First-principles data

Task: estimate the SevenNet-0 (machine-learned potential) result for Co₄FeMnNi₄ (Pmm2).
Answer: heat of formation 0.0 eV/atom